Calculated properties

LaZn$_3$Ga$_2$ (C2/m) by r2SCAN meta-GGA → reflectance (450 nm) 60 %, reflectance (550 nm) 59 %, reflectance (633 nm) 59 %, reflectance (650 nm) 59 %
C$_3$H$_5$BrCuN$_3$S (P2$_1$/c) by HSE06 hybrid DFT → computed least direct gap 3.67 eV, computed band gap with spin-orbit coupling 3.60 eV
CsTlCuCl4 (P21/m) by r2SCAN+rVV10 → sizes of spin moments (with spin-orbit coupling, Cu) 0.57 μB
BaAlNbO$_5$ (C2/c) by r2SCAN meta-GGA (remark: elastically unstable) → density 4.96 g/cm³
AgZnAl2 (R-3m) by r2SCAN meta-GGA → unscreened plasma energy of free electrons 7.61 eV, least unscreened plasma energy over polarisations 5.56 eV, lowest plasmon 13.06 eV, plasmonic quality −ε1/ε2 at 633 nm 0.71, sunlight absorbed by an opaque piece 20 %, daylight through a 10 nm film 14 %
BaAuZnSn$_2$ (I$\bar{4}$m2) by r2SCAN meta-GGA → mean Bader charge (Ba) 1.29 e, mean Bader charge (Au) -0.92 e, mean Bader charge (Zn) 0.01 e, mean Bader charge (Sn) -0.19 e
Mg$_3$Ag$_4$Ga (Immm) by r2SCAN meta-GGA → colour CIELAB (L*) 90, colour CIELAB (a*) 0.00, colour CIELAB (b*) 1, colour CIELAB (C*) 1
Hf$_5$CoRu$_4$ (P4/mmm) by r2SCAN meta-GGA → states at Fermi level with spin-orbit coupling 0.32 per eV per atom, cohesive energy with spin-orbit coupling 6.69 eV/atom
CaZnAl$_3$ (I$\bar{4}$m2) by r2SCAN meta-GGA → states at the Fermi level 0.19 per eV per atom
NbAtCl$_3$ (Immm) by r2SCAN+rVV10 → distance to the next valence band 0.34 eV
WO3 (Pnma) by r2SCAN meta-GGA → hole mass (along a) 2.7 m_e, hole mass (along c) 3.0 m_e, hole mass (along b) 6.8 m_e
ScHfCu$_2$Al$_4$ (Amm2) by r2SCAN meta-GGA → elastic constant (C44) 66.0 GPa, elastic constant (C55) 42.2 GPa, elastic constant (C66) 107 GPa